Mg4GaNbO8 (space group F-43m) by PET-MAD-S 1.6 (machine-learned potential) → average volume per atom 10.7 Å³/atom
Ir4PtAl5 (space group P4/mmm) by r2SCAN → average volume per atom 13.7 Å³/atom